{"compound": "cubic Zr4Pt2C(311) surface", "space_group": "Fd-3m, No. 227", "method": "DFT-r2SCAN", "surface energy [J/m2]": 2.19}
{"compound": "kappa-phase Zr9Mo4B(20-21) surface", "method": "DFT-r2SCAN", "surface energy [J/m2]": 2.11}
{"compound": "tetragonal ZnZr8N4(100) surface", "space_group": "I4/m, No. 87", "method": "DFT-PBEsol", "surface energy [J/m2]": 1.83}
{"compound": "orthorhombic ZnIn2As2Se(100) surface", "space_group": "Imm2, No. 44", "method": "DFT-r2SCAN", "surface energy [J/m2]": 0.55}
{"compound": "Fe5Ga3Ge2", "space_group": "Cmcm", "system": "(111) surface", "method": "DFT-r2SCAN", "surface energy [J/m2]": 1.48}
{"compound": "cubic FeRu(110) surface", "space_group": "Pm-3m, No. 221", "method": "DFT-r2SCAN", "surface energy [J/m2]": 2.54}
{"compound": "monoclinic Sr2Bi2O2S3(31-1) surface", "space_group": "C2/m, No. 12", "method": "DFT-r2SCAN", "surface energy [J/m2]": 0.43}
{"compound": "cubic Mn3InC(111) surface", "space_group": "Pm-3m, No. 221", "method": "DFT-r2SCAN", "surface energy [J/m2]": 1.64}